CoNi5O8 [F-43m, cubic], +2% biaxial strain in the (111) plane by HLE17 -> DOS within ~0.4 eV of EF 0.769 states/eV per atom, DOS spin polarization near EF 33.27 %, max. atomic spin moment ms 2.424 Bohr magnetons
NaCo4F13 [I-4] by r²SCAN -> calculated k-mesh bandgap (can be wider than the actual bandgap, values under 0.1 eV given as 0) 1.40 eV